With DFT (PBEsol), we obtain for a (001) film of Ti2MoGe2Si4 (about 13 Å thick (on the ordered crystal's own axes), with Ni for the outermost Si) a DOS near EF (about ±0.2 eV) of 0.874 states/eV per atom.

Calculations on MgSr₄Ba₅ (P4/mmm) with DFT-LDA yield a DOS near EF (about ±0.2 eV) of 1.531 states/eV per atom.

Calculations on the (100) Ni₇Pd₅ surface (C2/m) (17.5 Å thick layer) with r2SCAN meta-GGA yield a DOS near EF (about ±0.2 eV) of 0.875 states/eV per atom, a near-EF spin polarization of -69.84 % and a maximum site-projected spin moment of 1.127 Bohr magnetons.

With HSE06 hybrid DFT, we obtain for CuAuSi (F-43m) a DOS near EF (about ±0.2 eV) of 0.301 states/eV per atom and an avg. Fermi velocity vF of 13.40 10⁵ m/s.

With r2SCAN meta-GGA, we obtain for the (001) TeSe surface (P2₁2₁2₁) (11.0 Å thick layer) (remark: doubtful) a DOS near EF (about ±0.2 eV) of 0.256 states/eV per atom.

Calculations on a (010) film of Ta5Sn (about 14 Å thick ({110} on the underlying cubic axes), with W for the outermost Ta) with HSE06 hybrid DFT yield a DOS near EF (about ±0.2 eV) of 0.514 states/eV per atom.

Calculations on the (11-20) Sn₂InAu surface (R3m) (4.3 Å thick layer) with DFT-LDA (remark: doubtful) yield a DOS near EF (about ±0.2 eV) of 0.469 states/eV per atom.

Calculations on NiHf₂Si₂ (C2/m) with r2SCAN meta-GGA yield a DOS near EF (about ±0.2 eV) of 0.509 states/eV per atom.

Calculations on an atomically thin sheet of PtTaS₂Se₂ (Cm) (4L) with rVV10 yield a DOS near EF (about ±0.2 eV) of 0.601 states/eV per atom.

Calculations on the (11-20) Cu₂YCaGe₂ surface (P-3m1) (8.4 Å thick layer) with HSE06 hybrid DFT yield a DOS near EF (about ±0.2 eV) of 0.370 states/eV per atom.

Calculations on the (101) Mo₄VTa₅ surface (P4/mmm) (9.4 Å thick layer) with DFT (PBEsol) yield a DOS near EF (about ±0.2 eV) of 1.037 states/eV per atom.

With r2SCAN meta-GGA, we obtain for the (10-11) corundum-type vanadium trioxide surface (4.0 Å thick layer) a DOS near EF (about ±0.2 eV) of 0.251 states/eV per atom, a near-EF spin polarization of 99.31 % and a maximum site-projected spin moment of 1.319 Bohr magnetons.

Calculations on the (100) CuCeOTe surface (P4/nmm) (12.1 Å thick layer) with PBEsol+SOC (remark: doubtful) yield a DOS near EF (about ±0.2 eV) of 1.792 states/eV per atom, a maximum site-projected spin moment of 0.794 Bohr magnetons and a magnitude of the largest atomic orbital magnetic moment of 1.014 Bohr magnetons.

With DFT (PBEsol), we obtain for the (110) Co₄RuZr₅ surface (P4/mmm) (4.5 Å thick layer) a DOS near EF (about ±0.2 eV) of 0.889 states/eV per atom and a maximum site-projected spin moment of 0.000 Bohr magnetons.

Calculations on the (11-20) Nb₂Ta₂CN surface (P3m1) (7.8 Å thick layer) with r2SCAN+rVV10 yield a DOS near EF (about ±0.2 eV) of 0.676 states/eV per atom.

With r2SCAN+SOC, we obtain for the (110) orthorhombic dimolybdenum carbide surface (3.7 Å thick layer) a DOS near EF (about ±0.2 eV) of 0.881 states/eV per atom.

Calculations on the (100) surface of ScZrTi2P2 (I4mm) (5.5 Å film) with N12 yield a DOS near EF (about ±0.2 eV) of 1.382 states/eV per atom.

Calculations on the (10-10) Sc₂GeN surface (P6₃/mmc) (13.9 Å thick layer) with DFT (PBEsol) yield a DOS near EF (about ±0.2 eV) of 0.424 states/eV per atom.

Calculations on a slab model of the (001) surface of Rh₃Zr₂Hf (about 15 Å thick, orientation given in the ordered crystal's axes, with nickel in place of the outermost rhodium) with OFR2 yield a DOS near EF (about ±0.2 eV) of 0.634 states/eV per atom.

With r2SCAN meta-GGA, we obtain for the (100) CoZr₃Ge₂ surface (Pnma) (10.6 Å thick layer) a DOS near EF (about ±0.2 eV) of 0.663 states/eV per atom.

With vdW-DF-cx, we obtain for the (110) MnHf₄ surface (I4/m) (10.9 Å thick layer) a DOS near EF (about ±0.2 eV) of 1.200 states/eV per atom.

Calculations on the (100) CrV₈ surface (I4/mmm) (13.3 Å thick layer) with DFT (PBEsol) yield a DOS near EF (about ±0.2 eV) of 1.260 states/eV per atom.

Calculations on the (010) Bi₅InMg₆ surface (P-1) (13.1 Å thick layer) with DFT (PBEsol) yield a DOS near EF (about ±0.2 eV) of 0.320 states/eV per atom.

Calculations on the (110) MoTi₂Sb surface (P4/mmm) (12.0 Å thick layer) with r2SCAN+SOC yield a DOS near EF (about ±0.2 eV) of 0.818 states/eV per atom.